Calculated properties

mBEEF predicts that a (010)-oriented BaRu₂O₆ surface (space group #55) (t_film = 10.1 Å) has a density of states within about 0.2 eV of the Fermi energy of 0.677 states/eV per atom.

GGA-PBEsol gives the (10-10) surface of HfPtAl (space group P-62m) (6.1 Å film) a density of states within about 0.2 eV of the Fermi energy of 0.987 states/eV per atom.

rVV10 gives a two-dimensional structure of Nb₂RhS₆ (space group #12) (number of layers: 1) a density of states within about 0.2 eV of the Fermi energy of 0.302 states/eV per atom.

r2SCAN meta-GGA gives the (110) surface of ZrTi2V2N5 (space group I4/mmm) (4.2 Å film) a density of states within about 0.2 eV of the Fermi energy of 0.634 states/eV per atom.

GGA-PBEsol gives a (110)-oriented MnNiN₂ surface (space group #122) (t_film = 6.0 Å) a density of states within about 0.2 eV of the Fermi energy of 0.580 states/eV per atom.

GGA-PBEsol gives the (100) surface of AuAg2SiSe4 (space group I-42m) (8.7 Å film) a density of states within about 0.2 eV of the Fermi energy of 0.413 states/eV per atom.

r2SCAN meta-GGA predicts that the (100) surface of Cs2IrCl4Br2 (space group I4/mmm) (11.1 Å film) has a density of states within about 0.2 eV of the Fermi energy of 0.529 states/eV per atom, a spin polarisation in the vicinity of the Fermi level of -89.13 % and a maximum local spin moment of 0.636 Bohr magnetons.

r2SCAN meta-GGA predicts that a (100)-oriented NiS₂ surface (space group #58) (t_film = 9.0 Å) has a density of states within about 0.2 eV of the Fermi energy of 0.761 states/eV per atom.

HISS predicts that the (110) surface of inverse Heusler Mn2CoGa (space group F-43m) (8.0 Å film) has a density of states within about 0.2 eV of the Fermi energy of 0.172 states/eV per atom, a spin polarisation in the vicinity of the Fermi level of 21.41 % and a maximum local spin moment of 4.096 Bohr magnetons.

HSE06 hybrid DFT predicts that a (110) film of Sn3AsTe2 (about 12 Å thick (on the ordered crystal's own axes)) (remark: doubtful) has a density of states within about 0.2 eV of the Fermi energy of 0.367 states/eV per atom.

GGA-PBEsol predicts that the (001) surface of SrNi4P2 (space group P42/mnm) (3.5 Å film) (remark: doubtful) has a density of states within about 0.2 eV of the Fermi energy of 0.840 states/eV per atom.

HISS predicts that a (100)-cut slab of ZrS (thickness ≈ 9 Å) has a density of states within about 0.2 eV of the Fermi energy of 0.406 states/eV per atom.